First-principles data

Crystal & System & Method & Remark & Result \\
\hline
amorphous InGaO_x (In/Ga = 1/2) & O vacancy (charge +1; the missing O was bonded to 2 In and 2 Ga; nearest metals Ga at 1.8 Å, In at 2.1 Å, In at 2.2 Å, Ga at 2.5 Å and Ga at 3.8 Å) & HSE06 on r2SCAN geometries & not checked against measurements; a learned potential made the glass; this form is never the stable one in HSE06 & standard deviation of the whole ESR pattern from In, Ga and H hyperfine splittings 68.8 mT; standard deviation of the whole ESR pattern from In, Ga and H hyperfine splittings (without the nucleus that adds most) 33.8 mT; participation ratio of the spin (as a share of a cell of about 180 atoms) 0.039 \\
a free-standing (100) film of 8 cation layers cut from tetragonal (P42/nmc) Hf0.5Zr0.5O2 & indexed on a 3.6 × 3.6 × 5.2 Å cell, Hf and Zr in alternate planes, with 2 H2O taken up on each face per 37 Å² cell & r2SCAN on r2SCAN+rVV10 geometries & the same calculation in r2SCAN+rVV10 missed its lab check; rough, as the bare film leaves this phase & energy change from the bare film (per H2O taken up, negative if favorable) -1.378 eV \\